DFT results

- Ga$_3$AsSb$_2$ (P3m1): SCAN (remark: doubtful: it includes the strain energy of another functional's geometry) energy of formation -0.19 eV per atom
- PdCoK$_2$F$_6$ (P4/mmm): DFT (LDA) (remark: doubtful: it includes the strain energy of another functional's geometry) energy of formation -2.11 eV per atom
- SnSiGe$_2$ (R3m): PET-OMAD-S (machine-learned potential) energy of formation 0.07 eV per atom
- NiRu$_2$Si$_6$ (I4/mmm): DFT (r2SCAN) energy of formation -0.31 eV per atom
- SnIn (C222): SevenNet-0 (machine-learned potential) energy of formation 0.02 eV per atom
- ReSSe (P63mc): rev-vdW-DF2 energy of formation -0.26 eV per atom
- GaB$_2$N$_2$P (P3m1): DFT (LDA) energy of formation -0.60 eV per atom
- Pt$_2$LaKSb$_2$ (Pmm2): DFT (PBE) energy of formation -0.74 eV per atom
- GaPO4 (I-4): DFT (PBE) energy of formation -2.11 eV per atom [measured: GaPO4 (trigonal, P3121): formation enthalpy = -1413 kJ/mol]
- fluorite-type silica: DFT (LDA) energy of formation -2.05 eV per atom [measured: SiO2 (α): formation enthalpy = -910.86 kJ/mol (298 K)]
- Ni$_3$Co$_3$Fe$_2$ (Pmmm): DFT (PBE) (remark: doubtful: it includes the strain energy of another functional's geometry) energy of formation -0.04 eV per atom
- MgSiO3 (Pbcn): DFT (LDA) energy of formation -3.19 eV per atom [measured: formation enthalpy = -3087.9 kJ/mol for Mg2Si2O6 (protoenstatite, 298 K)]
- PtTe (R$\bar{3}$m): PET-OMAD-S (machine-learned potential) (remark: doubtful: it includes the strain energy of another functional's geometry) energy of formation -0.29 eV per atom
- PtSr$_2$O$_2$S$_2$ (I4/mmm): MACE-MPA-0 (machine-learned potential) energy of formation -1.47 eV per atom
- Ru$_8$SiGe$_3$ (P$\bar{6}$m2): DFT (PBE) energy of formation 0.04 eV per atom
- AlNi$_2$W (Fm$\bar{3}$m): WC energy of formation -0.18 eV per atom
- SnMgO2 (Cm): r2SCAN+D3(BJ) (remark: doubtful: it includes the strain energy of another functional's geometry) energy of formation -2.09 eV per atom
- W$_3$NbS$_8$ (P6$_3$/mmc): DFT (LDA) (remark: doubtful: it includes the strain energy of another functional's geometry) energy of formation -1.06 eV per atom
- cubic cesium silver antimony bromide: DFT (r2SCAN) energy of formation -1.36 eV per atom
- Al$_5$P$_3$As$_2$ (R3m): DFT (PBEsol) (remark: doubtful: it includes the strain energy of another functional's geometry) energy of formation -0.51 eV per atom
- AuGaSe2 (P4/nmm): PBE+D3(BJ) energy of formation -0.23 eV per atom
- Sn$_8$AuSb (C222): DFT (r2SCAN) energy of formation 0.13 eV per atom
- HgPb$_2$H$_6$ (I4/mmm): PET-OMAD-S (machine-learned potential) energy of formation 0.43 eV per atom
- Mg5Zn3S4Se4 (Cm): DFT (PBEsol) energy of formation -1.07 eV per atom